First-principles data

the transition state of the gas-phase oxygen transfer Ir(acac)(CO) + N2O → IrO(acac)(CO) + N2 (singlet path; acac: acetylacetonate) was studied in ωB97X-D3(BJ), where its N-O distance (breaking bond) equals 1.69 Å, its N-O Mayer bond order (breaking bond) equals 0.45, its Ir-O distance (forming bond) equals 2.01 Å and its Ir-O Mayer bond order (forming bond) equals 0.98.
gaseous BrNO (name: nitrosyl bromide) was studied in ωB97X-D3(BJ), where its N-O distance equals 1.129 Å, its N-Br distance equals 2.098 Å and its Br-N-O angle equals 114 degrees.
the transition state of the gas-phase oxygen transfer MoI4 + N2O → MoOI4 + N2 (singlet path) was studied in ωB97X-D3(BJ) (remark: spin-contaminated), where its N-O distance (breaking bond) equals 1.43 Å, its N-O Mayer bond order (breaking bond) equals 0.78, its Mo-O distance (forming bond) equals 1.97 Å and its Mo-O Mayer bond order (forming bond) equals 0.81.
Within ωB97X-D3(BJ), the transition state of the gas-phase oxygen transfer CuCl + N2O → CuOCl + N2 (S = 0 pathway) (remark: spin-contaminated) is found to have a N-O distance (breaking bond) of 1.64 Å, a N-O Mayer bond order (breaking bond) of 0.45, a Cu-O distance (forming bond) of 1.81 Å and a Cu-O Mayer bond order (forming bond) of 0.88.
Within ωB97X-D3(BJ), the transition state of the gas-phase oxygen transfer Ir(acac) + N2O → IrO(acac) + N2 (singlet path; acac: acetylacetonate) is found to have a N-O distance (breaking bond) of 1.43 Å, a N-O Mayer bond order (breaking bond) of 0.78, a Ir-O distance (forming bond) of 1.98 Å and a Ir-O Mayer bond order (forming bond) of 0.89.
the reactant complex of the gas-phase oxygen transfer Ru(C6H6) + N2O → RuO(C6H6) + N2 (multiplicity = 3) was studied in ωB97X-D3(BJ), where its N-O distance (bond that the reaction breaks) equals 1.35 Å, its N-O Mayer bond order (bond that the reaction breaks) equals 1.08, its Ru-O distance (bond that the reaction forms) equals 2.07 Å and its Ru-O Mayer bond order (bond that the reaction forms) equals 0.49.
Within ωB97X-D3(BJ), the transition state of the gas-phase oxygen transfer Co(CO)2(NO) + N2O → CoO(CO)2(NO) + N2 (triplet pathway, step 1 of 2) (remark: spin-contaminated) is found to have a N-O distance (bond that the reaction breaks) of 1.34 Å, a N-O Mayer bond order (bond that the reaction breaks) of 1.07, a Co-O distance (bond that the reaction forms) of 1.99 Å and a Co-O Mayer bond order (bond that the reaction forms) of 0.53.
the transition state of the gas-phase oxygen transfer PtCl2(CO) + N2O → PtOCl2(CO) + N2 (triplet pathway, step 1 of 2) was studied in ωB97X-D3(BJ), where its N-O distance (bond that the reaction breaks) equals 1.28 Å, its N-O Mayer bond order (bond that the reaction breaks) equals 1.21, its Pt-O distance (bond that the reaction forms) equals 2.12 Å and its Pt-O Mayer bond order (bond that the reaction forms) equals 0.40.
Within ωB97X-D3(BJ), the transition state of the gas-phase oxygen transfer Co(CO)3 + N2O → CoO(CO)3 + N2 (quartet path) is found to have a N-O distance (breaking bond) of 1.24 Å, a N-O Mayer bond order (breaking bond) of 1.48, a Co-O distance (forming bond) of 3.20 Å and a Co-O Mayer bond order (forming bond) of 0.07.
the gas-phase oxygen transfer RhCl3 + N2O → RhOCl3 + N2 was studied in ωB97X-D3(BJ), where its N-O distance (reacting bond in the second reactant) equals 1.18 Å, its N-O Mayer bond order (reacting bond in the second reactant) equals 1.74 and its Hirshfeld charge on the N at the reaction site in the second reactant equals 0.22 e.
Within ωB97X-D3(BJ), the reactant complex of the gas-phase oxygen transfer CuCl + N2O → CuOCl + N2 (spin multiplicity 1) is found to have a N-O distance (bond that the reaction breaks) of 1.17 Å, a N-O Mayer bond order (bond that the reaction breaks) of 1.88, a Cu-O distance (bond that the reaction forms) of 4.16 Å and a Cu-O Mayer bond order (bond that the reaction forms) of 0.02.
Within ωB97X-D3(BJ), gaseous HNO (name: nitroxyl) is found to have a N-O distance of 1.194 Å, a N-H distance of 1.059 Å and a H-N-O angle of 109 degrees.